SCAN+rVV10 gives open-framework Si (Si24) [#63] (+1% biaxial strain in (010), no Poisson relaxation) an energy relative to the unstrained cell of 2.611 meV/atom and a mean in-plane stress, positive in tension of 1.979 GPa.